First-principles data

## SnTiMg2O6 (R3, No. 146), Sb_Ti
the study of a defect in HSE06 (with r²SCAN's lattice and size correction) results
EC − ED for Sb (HSE06): 0.60 eV
acceptor transition level of the defect above the valence band maximum (HSE06): 4.47 eV
HSE06-calculated depth ΔE of the deepest defect level from the closer of Ec and Ev: 0.60 eV